DFT results

r2SCAN meta-GGA run on ordered AlP₀.₅Sb₀.₅ (space group R3m, #160), at p = 4 GPa finished: relative volume change = -5.121 %
r2SCAN meta-GGA run on RuCrCN (space group P63mc), at 2.5 GPa finished: relative volume change = -0.881 %
PBE+D3(BJ) run on MoTaS₂Se₂ (space group P3m1, #156), at p = 1.5 GPa finished: relative volume change = -2.711 %
r2SCAN meta-GGA run on Pt₃Co₂Si₁₀ (space group I4/mmm, #139), at p = 6 GPa finished: relative volume change = -3.064 %
PBE+D3(BJ) run on Al3B5N8 (space group P3m1), at 0.5 GPa finished: relative volume change = -1.378 %
PBE+D3(BJ) run on MoWSe₃Te (space group P3m1, #156), at p = 3 GPa finished: relative volume change = -4.771 %
DFT (PBEsol) run on AlCu₂Ag (space group P3m1, #156), at p = 7.5 GPa finished: relative volume change = -4.764 %
rev-vdW-DF2 run on ReWS₄ (space group P6̄m2, #187), at p = 1 GPa finished: relative volume change = -2.240 %